Computed values

- YFeF6 (Fm-3m), (001) surface, 4.1 Å film: r2SCAN ionization potential (IP) 6.83 eV
- InSnSb (P3m1), (11-20) surface, 6.4 Å film: r2SCAN+SOC (remark: doubtful: it includes the strain energy of another functional's geometry) γ_surf 0.36 J/m2
- Mg₂InPN₄ (Pmn2₁, no. 31): vdW-DF-cx formation enthalpy -0.95 eV atom⁻¹
- Mg₂RhAl₃ intermetallic (P6₃/mmc, no. 194), neutral vacancy on the magnesium sublattice, 36-atom cell, from the pure elements: r2SCAN E_form 1.79 eV
- V₄W₃Cr intermetallic (P4/mmm, no. 123), (110) slab, 8.5 Å film: PBEsol electronic DOS in a window of about ±0.2 eV centered on the Fermi energy 1.000 states/eV per atom
- TaNb2MoCo8 (Cm), neutral Co vacancy (site 3 of 4), 36-atom cell: r2SCAN electronic DOS in a window of about ±0.4 eV centered on the Fermi energy 1.062 states/eV per atom, spin polarization near the Fermi level -10.69 %, largest on-site spin moment 1.832 μB
- Pt2AuSn4 (R-3m): r2SCAN+rVV10+SOC calculated band gap Eg 0.00 eV
- ordered Fe₅Ga₀.₅Al₂.₅ (C2, no. 5), neutral vacancy on the iron sublattice (11-fold site), 32-atom cell, from the pure elements: PBEsol E_form 0.87 eV
- TaGe2 (P3212), Bi substituting for Ge, 1 in 18: r2SCAN energy of substitution 2.18 eV
- In₆GaNAs₆ (Cm, no. 8), neutral indium on the arsenic site (site 3 of 6), 42-atom cell: mBEEF (remark: doubtful) total spin magnetic moment of the cell 0.444 μB, largest on-site spin moment 0.064 μB
- TiV₅W₆ intermetallic (Immm, no. 71), (001) slab, 6.5 Å film: r2SCAN electronic DOS in a window of about ±0.2 eV centered on the Fermi energy 1.072 states/eV per atom
- lithium silver lutetium telluride LiAgLu₂Te₄ (P2/m, no. 10): PBEsol average volume per atom 26.4 Å3/atom
- Ta₂Rh₅Ni intermetallic (Pbam, no. 55), neutral vacancy on the nickel sublattice, 32-atom cell, from the pure elements: PBEsol E_form 2.52 eV
- francium rubidium bromide Fr₄RbBr₅ (Immm, no. 71): HISS effective mass of electrons 0.35 mₑ
- ordered Cd₀.₂₅Hg₀.₅Zn₀.₂₅S (I4̄2m, no. 121): SevenNet-0 (machine-learned potential) second-order elastic constant C44 24.29 GPa, Poisson's ratio νH in the Hill approximation 0.361, longitudinal wave velocity of the polycrystalline aggregate 3.586 km/s, isotropic aggregate VS 1.673 km/s, Debye temperature from elastic wave velocities 191.7 K
- zirconium tantalum germanide Zr₂TaGe₆ (C222, no. 21), (001) slab, 20.8 Å film: HSE06 (remark: doubtful: it includes the strain energy of another functional's geometry) γ_surf 1.68 J/m2
- yttrium tin telluride Y₂SnTe₄ (C2/m, no. 12), (001) slab, 13.5 Å film: r2SCAN+D3(BJ)-ATM electron affinity χ 4.41 eV
- barium titanium oxide Ba₃Ti₄O₉ (R3̄m, no. 166), neutral vacancy on the titanium sublattice (site 2 of 2), 32-atom cell: r2SCAN+rVV10 electronic DOS in a window of about ±0.4 eV centered on the Fermi energy 0.219 states/eV per atom, spin polarization near the Fermi level 69.74 %, total spin magnetic moment of the cell 3.998 μB, largest on-site spin moment 0.592 μB
- yttrium platinum silicide Y₂Pt₅Si₂ (P4/mmm, no. 123), titanium atom occupying an yttrium lattice site (12-fold site), 1 in 8: r2SCAN electronic DOS in a window of about ±0.4 eV centered on the Fermi energy 0.398 states/eV per atom
- Ta₇Mo intermetallic (Cmmm, no. 65), hafnium atom occupying a tantalum lattice site (next to 8 Ta), 3.57% Hf: r2SCAN electronic DOS in a window of about ±0.4 eV centered on the Fermi energy 1.158 states/eV per atom
- Sc₄SbS₂ (Cmcm, no. 63): PBEsol incompressibility 94 GPa
- ScNi4As2 (P42/mnm): r2SCAN a-axis lattice constant 7.049 Å, unit-cell edge length c 3.707 Å, mass per unit volume 7.745 g cm⁻³, avg. NN distance rNN 2.407 Å, minimum nearest-neighbour distance 2.338 Å
- SnGe₂Si₄ (C2, no. 5), aluminum atom occupying a silicon lattice site (site 2 of 8), 1 in 16: r2SCAN energy of substitution 0.29 eV
- Sr₆N₂OF₃ (010) surface (C2/m, no. 12), 11.1 Å film: AM05 γ_surf 0.89 J/m2